Q: What does r2SCAN give for Mg5Pd2Sn2 (Cmce)?
A: The DOS(EF) is 0.41 per eV per atom.

Q: What does r2SCAN give for monoclinic B2 Na2 O10 Te1 Tm2 (P2₁/c)?
A: The elastic stiffness C11 is 187 GPa, the elastic stiffness C12 is 88.8 GPa, the elastic stiffness C13 is 65.8 GPa, the elastic stiffness C22 is 200 GPa, the elastic stiffness C23 is 68.8 GPa and the elastic stiffness C33 is 214 GPa.

Task: estimate the r2SCAN result for triclinic Bi1 F12 Na6 (P-1).
Answer: mean atomic volume 13.9 A^3/atom

Q: What does r2SCAN give for orthorhombic Ag3 La3 Y2 (Immm) (remark: metallic, and in good metals electrons carry most of the heat)?
A: The B/G is 2.50, the longitudinal wave velocity is 3.38 km/s, the transverse wave speed cT is 1.73 km/s, the average acoustic velocity is 1.93 km/s, the TD is 187 K and the lower limit of lattice thermal conductivity is 0.40 W m⁻¹ K⁻¹.

Q: What does r2SCAN give for tetragonal Mn1 Nb1 Si1 (P4/nmm)?
A: The Js is 0.60 T and the electron spin polarisation at εF is 11 %.

Task: estimate the r2SCAN+rVV10 result for rhombohedral Ce1 Fr1 Se2 (R-3m).
Answer: formation energy per atom -1.98 eV per atom

Q: What does r2SCAN give for monoclinic Ni2 Ru1 Sc8 (C2/m)?
A: The elastic stiffness C46 is 8.4 GPa.

Q: What does HSE06 give for tetragonal Br5 In2 Rb1 Zn1 (I4/mcm)?
A: The calculated smallest direct gap is 2.72 eV and the calculated energy gap including spin-orbit interaction is 2.65 eV.

Q: What does r2SCAN give for orthorhombic Nb5 Rh1 Ti2 (Pbam)?
A: The mean atomic volume is 17.1 A^3/atom.

Task: estimate the r2SCAN+rVV10 result for Rb2Rh2USe6 (C2/m).
Answer: CBM effective mass 1.40 m0

Task: estimate the r2SCAN result for orthorhombic Al3 Fe3 Mn2 (Immm).
Answer: minimum Fe–Fe interatomic distance 2.54 angstrom, minimum iron–aluminum bond distance d_min 2.63 angstrom and minimum manganese–aluminum bond distance d_min 2.63 angstrom

Q: What does r2SCAN give for hexagonal Ag1 In3 Ir1 Pt1 Y3 (P-6)?
A: The calculated band-gap energy is 0.00 eV.